* Hf(MeCp) adsorbed on Hf/N-terminated HfN(100): rev-vdW-DF2 net adsorbate charge (Bader partitioning of the electron density) 0.22 e, ΔΦ upon adsorption (1 adsorbate per 1.03 nm²) 0.54 eV, highest harmonic wavenumber of the adsorbate 3150 cm⁻¹
* adsorbed SiH2CH3 on NiSi(111) (mixed Ni/Si termination, 2.6 Si/nm² preadsorbed), 1.16 nm² surface supercell: rev-vdW-DF2 net adsorbate charge (Bader partitioning of the electron density) 0.19 e, work function shift upon adsorption -0.26 eV, highest harmonic wavenumber of the adsorbate 3021 cm⁻¹
* Ni(C2H4)Cl adsorbed on Ni(111): rev-vdW-DF2 net adsorbate charge (Bader partitioning of the electron density) -0.25 e, ΔΦ upon adsorption (1 adsorbate per 0.85 nm²) -0.62 eV, highest harmonic wavenumber of the adsorbate 3105 cm⁻¹
* SiI3/MoSi2(10-11) (hexagonal phase, Si termination): rev-vdW-DF2 (remark: the surface itself rearranges; an adsorbate has partly split) net adsorbate charge (Bader partitioning of the electron density) -0.45 e, ΔΦ upon adsorption (1 adsorbate per 1.07 nm²) -0.31 eV, highest harmonic wavenumber of the adsorbate 355 cm⁻¹